crystal; symmetry; method; result; experimental value
Zr4Pd3Sn4; P-43m; r2SCAN meta-GGA; magnetization M 0.00 μ_B/atom; -
PdAuSn2; P-3m1; r2SCAN meta-GGA; "G 29 GPa; elastic modulus (E) 80 GPa"; -
MgCrAs2; P-3m1; r2SCAN meta-GGA; magnetization M 0.63 μ_B/atom; -
Ca4CoO5; P3m1; r2SCAN meta-GGA; "volumetric mass density 3.72 g cm⁻³; cohesive energy per atom 5.48 eV per atom"; -
LiSbO3; R-3; optB86b-vdW; magnetization M 0.00 μ_B/atom; -
Zr2Al; P-6m2; r2SCAN meta-GGA; magnetization M 0.72 μ_B/atom; -
KSi2N3; C2/c; r2SCAN meta-GGA; "volumetric mass density 3.12 g cm⁻³; energy relative to competing phases -74 meV/atom; cohesive energy per atom 5.23 eV per atom"; -
ordered Mg0.5Zn0.5Pt; P4/mmm; r2SCAN meta-GGA; bulk elastic modulus 163 GPa; -
ScNb3O6; P6_322; DFT (PBE); ΔEf -2.70 eV per atom; -
Li2Fe2Sb3O12; P2; r2SCAN meta-GGA; "volumetric mass density 5.44 g cm⁻³; energy relative to competing phases 54 meV/atom; cohesive energy per atom 4.50 eV per atom"; -
Li3GdBr6; C2/m; DFT (PBE); "volumetric mass density 3.93 g cm⁻³; energy relative to competing phases 28 meV/atom; cohesive energy per atom 3.36 eV per atom"; -
Cu3CoO6; R3; r2SCAN+U; theoretical bandgap 0.60 eV; -
MnVF6; P2_1/c; r2SCAN meta-GGA; magnetization M 0.75 μ_B/atom; -
inverse spinel NiMn2O4; P4_122; r2SCAN meta-GGA; ΔEf -1.84 eV per atom; -
Na2InBi; P4/mmm; r2SCAN meta-GGA; volume per atom 27.0 Å3/atom; -
V2CP MAX phase; -; r2SCAN meta-GGA; "volumetric mass density 5.46 g cm⁻³; energy relative to competing phases -21 meV/atom; cohesive energy per atom 5.87 eV per atom; total density of states (TDOS) at EF 0.41 per eV per atom"; density 5.38 g/cm³ (theoretical density from lattice parameters)
Li5CaEuBi3; I4mm; r2SCAN+rVV10; bulk elastic modulus 34 GPa; -
Ag2PdBr3Cl3; P31m; r2SCAN meta-GGA; magnetization M 0.00 μ_B/atom; -
BaNi(TeO3)2; P-3; r2SCAN+U; magnetization M 0.00 μ_B/atom; -
double perovskite Cs2InSbCl6; -; r2SCAN+rVV10; ΔEf -1.61 eV per atom; -
Ni2CoSiS4; C2; r2SCAN meta-GGA; "volumetric mass density 4.11 g cm⁻³; energy relative to competing phases 69 meV/atom; cohesive energy per atom 4.33 eV per atom"; -
Nb2BS2; R-3m; DFT (PBE); volume per atom 16.6 Å3/atom; -
Li3AgB2; P3m1; r2SCAN meta-GGA; "G 25 GPa; elastic modulus (E) 63 GPa"; -
Hf2B2C; R-3m; DFT (PBE); "G 211.7 GPa; elastic modulus (E) 490 GPa"; -